[PBE] FeB-type zirconium monosilicide, (100) surface plane, 3.5 Å thick: density of states within about 0.2 eV of the Fermi energy = 0.874 states/eV per atom
[WC] delta′-NbN [P63/mmc], (10-10) surface, 10.1 Å film: density of states within about 0.2 eV of the Fermi energy = 0.397 states/eV per atom
[PBE] RuCuAl4 [I422]: density of states within about 0.2 eV of the Fermi energy = 0.493 states/eV per atom
[PBEsol] NiCu [Pm-3m], (110) surface, 9.8 Å film: density of states within about 0.2 eV of the Fermi energy = 1.335 states/eV per atom, spin polarization around the Fermi energy = -57.06 %, highest spin moment of any atom = 0.341 μ_B
[r2SCAN] C11b niobium disilicide [I4/mmm], (001) surface plane, 16.4 Å thick: density of states within about 0.2 eV of the Fermi energy = 0.303 states/eV per atom
[PBE] PtNiSi [I-4m2]: density of states within about 0.2 eV of the Fermi energy = 0.502 states/eV per atom, Fermi-surface average of vF = 5.649 10⁵ m/s
[PBE+D3(BJ)] Mg2AuCd [Fm-3m], (110) surface plane, 7.1 Å thick: density of states within about 0.2 eV of the Fermi energy = 0.367 states/eV per atom
[rev-vdW-DF2] ordered Hf0.5Zr0.5SeTe [P2/m]: density of states within about 0.2 eV of the Fermi energy = 0.134 states/eV per atom
[PBEsol] hexagonal molybdenum phosphide, (11-20) surface plane, 6.4 Å thick: density of states within about 0.2 eV of the Fermi energy = 0.752 states/eV per atom
[PBEsol] MgPb [Pmma]: density of states within about 0.2 eV of the Fermi energy = 0.416 states/eV per atom, Fermi-surface average of vF = 11.64 10⁵ m/s
[AM05] orthorhombic nickel monosilicide [Pnma], (001) surface plane, 8.3 Å thick: density of states within about 0.2 eV of the Fermi energy = 0.430 states/eV per atom
[r2SCAN] chromium monosilicide (CrSi) [P2_13], (001) surface plane, 6.8 Å thick (remark: doubtful): density of states within about 0.2 eV of the Fermi energy = 0.814 states/eV per atom
[WC] α-Ti [P63/mmc], (0001) surface, 9.2 Å film: density of states within about 0.2 eV of the Fermi energy = 1.668 states/eV per atom
[r2SCAN] 6R-TaSe2 [R3m]: density of states within about 0.2 eV of the Fermi energy = 0.570 states/eV per atom
[AM05] Hf6CN5 [C2/m], (100) surface, 6.8 Å film: density of states within about 0.2 eV of the Fermi energy = 0.263 states/eV per atom
[optB86b-vdW] ordered Zr0.5Ti0.5N [Pmmn], (010) surface plane, 4.5 Å thick: density of states within about 0.2 eV of the Fermi energy = 0.513 states/eV per atom